DFT results

## YUPt6 (P4/mmm)
DFT-r2SCAN results
4d-projected electron count per Y site in the occupied bands: 2.1
centroid of the occupied Y 4d PDOS (EF = 0): -3.51 eV
6d-projected electron count per U site in the occupied bands: 3.0
centroid of the occupied U 6d PDOS (EF = 0): -4.12 eV
5f-projected electron count per U site in the occupied bands: 2.8
centroid of the occupied U 5f PDOS (EF = 0): -1.50 eV

## Hf2ON2 (P1)
DFT-r2SCAN results
5d-projected electron count per Hf site in the occupied bands: 1.9
hafnium 5d band centre (filled states only, valence band top at zero): -3.28 eV
2p-projected electron count per O site in the occupied bands: 5.0
oxygen 2p band centre (filled states only, valence band top at zero): -4.02 eV
2p-projected electron count per N site in the occupied bands: 4.2
nitrogen 2p band centre (filled states only, valence band top at zero): -2.13 eV